First-principles data

DFT (r2SCAN) run on paraelectric tin hypothiodiphosphate finished: stiffness coefficient c46 = -1.3 GPa
DFT (r2SCAN) run on Mn₅Si (space group C2/m) finished: stiffness coefficient c44 = 140 GPa, stiffness coefficient c55 = 67.8 GPa, stiffness coefficient c66 = 112 GPa, stiffness coefficient c15 = 32.6 GPa, stiffness coefficient c25 = 7.3 GPa, stiffness coefficient c35 = -13.8 GPa